First-principles data

indium(III) phosphide (InP) was studied in LDA, where its calculated E_g equals 0.4 eV. Experimentally, InP (F-43m) has a band gap of 1.35 eV (cubic (-43m)).